- Pt4Pb in I4/m: DFT-r2SCAN cell volume per atom 17 Å^3/atom
- Cu1 Pt2 in I4/mmm: DFT-r2SCAN room-temperature resistivity 11 μΩ-cm